Compound & Symmetry & Functional & Remark & Highest zone-center phonon [cm⁻¹] \\
\hline
Li6BiAsO8 & #3 & SevenNet-l3i5 (machine-learned potential) & without LO-TO splitting & 673 \\